DFT results

- α-quartz SiO2 (P3221), pair made of a Hf dopant on a Si site and a vacancy on the O sublattice, charge +1, spin 1/2, about C1 symmetry, nucleus: O with 1 Si at 1.62 Å and 1 Hf at 1.88 Å, 4.02 Å from the atom with the most spin: r2SCAN on HSE06 geometries (remark: this charge is never the stable one; in a test radical the isotropic part was over 25% off the all-electron value) a_iso(¹⁷O) -3.85 MHz, anisotropic ¹⁷O hyperfine coupling constant b (A∥ = a + 2b) -0.47 MHz